Computed values

| Compound | Space group | Case | Method | Remark | Result | observed |
|---|---|---|---|---|---|---|
| Mn₄Co₆SiGe | Amm2 | - | TASK | - | DOS within ~0.4 eV of EF 0.632 states/eV per atom; spin polarisation in the vicinity of the Fermi level -21.97 %; largest atomic spin magnetic moment 3.637 μ_B | - |
| Hf₃GaC (hafnium gallium carbide) | Cmcm | Hf-site Mn (Mn_Hf) (14-fold site), 8.33% Mn substitution | HSE06 hybrid DFT | - | DOS within ~0.4 eV of EF 0.407 states/eV per atom; spin polarisation in the vicinity of the Fermi level 4.31 %; cell spin magnetic moment 3.274 μ_B; largest atomic spin magnetic moment 3.624 μ_B | - |
| CsF₂ (cesium fluoride) | I4/mmm | - | BEEF-vdW | - | DOS within ~0.4 eV of EF 0.597 states/eV per atom | - |
| Pd₁₂Ag₃Cu intermetallic | P4/mmm | - | N12 | - | DOS within ~0.4 eV of EF 0.978 states/eV per atom | - |
| MgLa₂Al₇ intermetallic | P4̄m2 | Al-site Si (Si_Al) (site 2 of 5), 1 out of 28 | DFT (PBEsol) | - | DOS within ~0.4 eV of EF 0.475 states/eV per atom | - |
| Sc₄P₃Te | P6₃/mmc | neutral Te self-interstitial (Teᵢ), 48-atom supercell | HSE06 hybrid DFT | - | DOS within ~0.4 eV of EF 0.239 states/eV per atom | - |
| Y₃Ru₄Bi intermetallic | C2/m | - | r2SCAN meta-GGA | - | DOS within ~0.4 eV of EF 0.591 states/eV per atom | - |
| Ni₃Co₂Pt intermetallic | Pm | - | BEEF-vdW | - | DOS within ~0.4 eV of EF 1.222 states/eV per atom; spin polarisation in the vicinity of the Fermi level -67.63 %; largest atomic spin magnetic moment 1.793 μ_B | - |
| Rh₄NiZnIn₂ intermetallic | P4/mmm | - | HISS | - | DOS within ~0.4 eV of EF 0.226 states/eV per atom; spin polarisation in the vicinity of the Fermi level -18.86 %; largest atomic spin magnetic moment 1.460 μ_B | - |
| MnSn2 | I4/mcm | - | BEEF-vdW | - | DOS within ~0.4 eV of EF 0.760 states/eV per atom; spin polarisation in the vicinity of the Fermi level -25.77 %; largest atomic spin magnetic moment 2.915 μ_B | ordered moment = 2.33 μB (tetragonal, for Mn, 4.2 K) |
| La₂Pd₅PtGa intermetallic | Cm | - | rMS-RPBEl | - | DOS within ~0.4 eV of EF 0.358 states/eV per atom | - |
| K2NiF4-type Sr₂RuO₄ | - | Ru-site Re (Re_Ru), 1 out of 5 | r2SCAN meta-GGA | doubtful: the cells may be in different spin or electronic states, so their differences needn't come from the stated change | DOS within ~0.4 eV of EF 0.202 states/eV per atom; cell spin magnetic moment 5 μ_B | - |